{"compound": "the product complex of the gas-phase ligand exchange WOF4 + GeH4 → WH(O)F3 + GeH3F", "system": "singlet", "method": "ωB97X-D3(BJ)", "r(Ge–F) for the bond made in the reaction [Å]": 1.80, "Mayer bond order of the new Ge–F bond made by the reaction": 0.72}